SrAuBi intermetallic [I41md, No. 109] | HSE06 (remark: doubtful: it includes the strain energy of another functional's geometry) | total energy with respect to the P-6m2 structure: 39.47 meV/atom